Simulation summary

| Compound | Space group | Case | Theory | Remark | Result |
|---|---|---|---|---|---|
| InGaZnO4 (indium gallium zinc oxide) | R3m | substitutional cobalt impurity at the gallium site (CoGa), substitution level 1/4 | PBEsol | - | net spin moment of the cell 2 μB; largest spin moment on one atom 1.574 μB |
| thortveitite-type Lu2Si2O7 | - | substitutional copper impurity at the silicon site (CuSi), substitution level 1/6 | GAM | doubtful: it includes the strain energy of another functional's geometry | substitution energy 10.59 eV |
| BeHgS2 | Pmn21 | - | evGW0@r2SCAN | - | calculated band gap 2.27 eV |
| Ti5Mo5Ge3Si3 | Cm | - | r2SCAN | - | lattice constant a 9.103 Å; lattice constant b 9.090 Å; lattice constant c 7.370 Å |
| Ti-Ta-Sn compound Ti2TaSn | P42/mmc | neutral vacant titanium site (VTi), vs. pure elements, 32 atoms/cell | PET-OMAD-S (machine-learned potential) | - | formation energy 1.98 eV |
| SrIrCoSi2 | I-4m2 | (100) surface, 4.0 Å film | PBEsol+DMFT | - | largest lasting moment of a d shell in the paramagnet 0.590 μB; largest instantaneous moment of a d shell 1.445 μB; mass enhancement of the quasiparticles 1.628 |
| YAuSi (yttrium gold silicide) | P31m | substitutional silver impurity at the gold site (AgAu), substitution level 1/9 | r2SCAN+SOC | - | substitution energy 0.64 eV |
| Ta2VPd9 | P4/mmm | neutral N interstitial, 24-atom cell, from the pure elements | r2SCAN | not the ground state; doubtful | formation energy 0.61 eV |
| ordered Cs1.5K0.5H2SSe | P1 | - | AM05 | doubtful: it includes the strain energy of another functional's geometry | formation energy -0.86 eV per atom |
| Zr2Ta2WC5 | C2/m | - | r2SCAN+rVV10+SOC | - | density of states within about 0.4 eV of the Fermi level 0.266 states/eV per atom |
| Sr-Co-Ni compound SrCoNi2 | R-3m | (11-20) slab, film 8.0 angstroms in thickness | LDA | - | work function 3.34 eV |
| MgMnF4 (magnesium manganese fluoride) | C2/c | (001) slab, film 3.6 angstroms in thickness | r2SCAN+rVV10 | doubtful: it includes the strain energy of another functional's geometry | surface energy 0.68 J/m² |
| NbSe2 | P-6m2 | Ge substituting for Se (site 4 of 4), 1 in 24 | GFN1-xTB (tight binding) | - | density of states within about 0.4 eV of the Fermi level 1.194 states/eV per atom |
| AlB2-type HfB2 | P6/mmm | - | PBEsol+SOC | - | density of states within about 0.4 eV of the Fermi level 0.097 states/eV per atom |
| BeZn3SeTe3 | Cm | - | PBEsol | - | elastic Debye temperature 252.2 K |
| BaSrAu2AsP | C2221 | - | r2SCAN | - | volume 25.5 Å³ per atom |
| Y6Cu6In2Ge (yttrium copper indium germanide) | C2/m | - | PET-OMAD-S (machine-learned potential) | - | formation energy -0.43 eV per atom |
| Rh2Si (rhodium silicide) | Pnma | - | r2SCAN | - | density of states within about 0.4 eV of the Fermi level 0.637 states/eV per atom |
| Nb2ZrVB3 (niobium zirconium vanadium boride) | Cm | - | LDA | - | density of states within about 0.4 eV of the Fermi level 0.528 states/eV per atom |
| Zr3Mn3Ge2Si | P-62m | (10-10) surface, 17.0 Å film | HSE06 | - | net magnetic moment 0.97 μB per atom |
| Ba-In compound Ba9In4 | I4/m | (101) slab, film 16.2 angstroms in thickness | PBEsol | - | work function 2.30 eV |
| HfZrTiS6 (hafnium zirconium titanium sulfide) | - | substitutional chlorine impurity at the sulfur site (ClS) (next to 2 Hf and 1 Zr) in a sheet, dopant: Cl, 5.56% | HSE06 | doubtful: the k-mesh, or the interpolation on it, may be too coarse | electron affinity 4.96 eV |
| ordered LaIn0.2Al0.8 | P4/mmm | neutral vacant lanthanum site (VLa) (site 3 of 3), vs. pure elements, 40 atoms/cell | r2SCAN | - | formation energy 1.97 eV |
| W-Al compound WAl | - | film, in (001) orientation,, thickness ≈ 12 Å, indexed as {100} in the underlying cubic cell, Pt substituted for the outermost Al | optB88-vdW | - | density of states within about 0.2 eV of the Fermi level 0.671 states/eV per atom |